Calculations on Cu3MgS4 (P4mm, tetragonal) (pressure: 8 GPa) with DFT (PBE) yield a lattice parameter along the a axis of 6.230 Å, a cell parameter along the c axis of 3.328 Å, a density ρ of 4.412 g/cm3, an average nearest-neighbour interatomic distance of 2.321 Å, a distance from sulfur to the closest atom in its first coordination shell of 2.272 Å and a longest S bond length in the first coordination shell of 2.277 Å. Experimentally, Ti2N (I41/amd) has a = 4.226, c = 8.452 Å (tetragonal ordered, annealed at 800 K). Experimentally, Ti2N (P42/mnm) has a density of 4.913 g/cm³ (X-ray density). Calculations on delta′-Ti2N with DFT-LDA yield a lattice parameter along the a axis of 4.078 Å, a cell parameter along the c axis of 8.706 Å, a density ρ of 5.034 g/cm3 and an average nearest-neighbour interatomic distance of 2.017 Å. Calculations on TiSiC2 (P63mc, hexagonal) with DFT (PBE) yield a lattice parameter along the a axis of 3.237 Å, a cell parameter along the c axis of 10.41 Å, a density ρ of 3.515 g/cm3 and an average nearest-neighbour interatomic distance of 1.925 Å. With r2SCAN meta-GGA, we obtain for SbGaS2Te (Imm2, orthorhombic) a lattice parameter along the a axis of 7.264 Å, a unit-cell edge length b of 8.893 Å, a cell parameter along the c axis of 9.603 Å, a density ρ of 4.103 g/cm3, an average nearest-neighbour interatomic distance of 2.441 Å and a distance from antimony to the closest atom in its first coordination shell of 2.551 Å.